Computed values

HSE06 gives a neutral tellurium vacancy in Rb2Li2ZrTe4 in C2 (36-atom supercell, referenced to the pure elements) a ΔEf of 3.81 eV.

HSE06 gives the SbAlTe3 (100) surface in P-1 (8.1 Å thick) an IP of 5.72 eV.

r2SCAN+SOC gives the Sc2ZrN2 (11-20) surface in R-3m (11.2 Å thick) a D(E) averaged from about 0.2 eV below to about 0.2 eV above EF of 0.585 states/eV per atom.

HSE06 predicts that the Sc2AgGa (110) surface in P4/mmm (9.3 Å thick) has a calculated band gap of 0.00 eV.

r2SCAN+SOC gives the (110) surface of Ta5Ru in P4/mmm (4.5 Å film) (remark: doubtful: it includes the strain energy of another functional's geometry) a surface energy of 2.76 J m-2.

HISS predicts that boron replacing carbon (next to 6 Zr) in ZrTaCSn in P-3m1 (substituted fraction x = 1/8) has a D(E) averaged from about 0.4 eV below to about 0.4 eV above EF of 0.286 states/eV per atom.

r2SCAN gives gallium replacing indium in MgPd3In3 in R-3m (substituted fraction x = 1/12) a D(E) averaged from about 0.4 eV below to about 0.4 eV above EF of 0.380 states/eV per atom.

PBEsol gives Al substituting for Pt in Mg2PtSn in P4/mmm (1 in 8) a ΔE_sub of 1.63 eV.

r2SCAN+D3(BJ) predicts that a neutral selenium vacancy (site 3 of 4) in TiPt3Se8 in P-3m1 (supercell of 36 atoms) has a mean outward relaxation of the nearest neighbours around the defect of 0.355 Å and a maximum change in position of a host atom of 0.384 Å.

BLYP gives the (11-20) surface of TaCo2NiSi5 in P3m1 (7.6 Å film) an E_vac − EF of 4.39 eV.

PBEsol gives carbon replacing oxygen in ceria (ceric oxide) (substituted fraction x = 1/32) a unit-cell parameter a of 5.411 Å, a mean distance between the dopant and its 4 nearest neighbours of 2.427 Å and a volume change per atom of 0.705 %.

rev-vdW-DF2 predicts that a neutral iridium vacancy in La8Ir3Te4Se in R-3m (supercell of 32 atoms) has a D(E) averaged from about 0.4 eV below to about 0.4 eV above EF of 0.736 states/eV per atom.

MGGAC predicts that platinum replacing rhodium (site 2 of 2) in Ru3Rh2Co7 in P3m1 (Pt doping level: 25%) has a D(E) averaged from about 0.4 eV below to about 0.4 eV above EF of 0.939 states/eV per atom, a spin polarisation of the electronic states near the Fermi level of -28.43 % and a maximum atom-resolved spin moment of 2.048 μB.

LDA gives TiNiAl5 in P4/mmm a D(E) averaged from about 0.4 eV below to about 0.4 eV above EF of 0.491 states/eV per atom.

HSE06 predicts that germanium replacing gallium in a sheet of HgGaTeI (substituted fraction x = 1/9) (remark: doubtful) has an IP of 4.48 eV.

PET-OMat-S (machine-learned potential) predicts that MgSc4PtCu2 in R-3m has a volume per atom of 18.7 Å^3/atom.